Calculated properties

| Formula | Space group | Theory | Result |
|---|---|---|---|
| D03 YMg3 | Fm-3m, no. 225 | r2SCAN meta-GGA | plasma frequency 4.66 eV; rms Fermi velocity 6.78 ×10⁵ m/s; resistivity times mean free path 15.5 ×10⁻¹⁶ Ω m² |
| Li1 Mg2 Rh1 | Fm-3m, no. 225 | r2SCAN meta-GGA | plasma frequency 6.12 eV; rms Fermi velocity 8.37 ×10⁵ m/s; resistivity times mean free path 11.4 ×10⁻¹⁶ Ω m² |
| Ga1 Ti2 | P6_3/mmc, no. 194 | r2SCAN meta-GGA | plasma frequency 2.36 eV; rms Fermi velocity 2.22 ×10⁵ m/s; resistivity times mean free path 21.7 ×10⁻¹⁶ Ω m²; lowest plasma frequency 1.77 eV; highest plasma frequency 3.22 eV; resistivity times mean free path along best axis 12.6 ×10⁻¹⁶ Ω m² |
| BaAlGe | P-6m2 | r2SCAN meta-GGA | plasma frequency 3.45 eV; rms Fermi velocity 5.34 ×10⁵ m/s; resistivity times mean free path 22.5 ×10⁻¹⁶ Ω m²; lowest plasma frequency 2.47 eV; highest plasma frequency 3.85 eV; resistivity times mean free path along best axis 18.2 ×10⁻¹⁶ Ω m² |
| Ag5 Sn3 Sr2 | Ibam, no. 72 | r2SCAN meta-GGA | plasma frequency 2.98 eV; rms Fermi velocity 4.91 ×10⁵ m/s; resistivity times mean free path 29.2 ×10⁻¹⁶ Ω m²; lowest plasma frequency 2.62 eV; highest plasma frequency 3.44 eV; resistivity times mean free path along best axis 22.4 ×10⁻¹⁶ Ω m² |
| Cu1 Pt1 Se3 | C2/m, no. 12 | r2SCAN meta-GGA | plasma frequency 2.48 eV; rms Fermi velocity 2.90 ×10⁵ m/s; resistivity times mean free path 25.0 ×10⁻¹⁶ Ω m²; lowest plasma frequency 1.38 eV; highest plasma frequency 3.31 eV; resistivity times mean free path along best axis 15.0 ×10⁻¹⁶ Ω m² |
| SrAu6Ga | R-3m | r2SCAN meta-GGA | plasma frequency 4.20 eV; rms Fermi velocity 8.35 ×10⁵ m/s; resistivity times mean free path 24.8 ×10⁻¹⁶ Ω m²; lowest plasma frequency 2.03 eV; highest plasma frequency 4.94 eV; resistivity times mean free path along best axis 18.2 ×10⁻¹⁶ Ω m² |
| Mg2RhCu2 | R-3m | r2SCAN meta-GGA | plasma frequency 5.83 eV; rms Fermi velocity 7.15 ×10⁵ m/s; resistivity times mean free path 10.5 ×10⁻¹⁶ Ω m²; lowest plasma frequency 5.81 eV; highest plasma frequency 5.84 eV; resistivity times mean free path along best axis 9.89 ×10⁻¹⁶ Ω m² |